DFT results

PBEsol+U predicts that Pu2SOF2 in No. 115 (remark: doubtful: it includes the strain energy of another functional's geometry) has an E_mix (ref. PuOF and PuSF, both P4/nmm) of 173.6 meV atom⁻¹.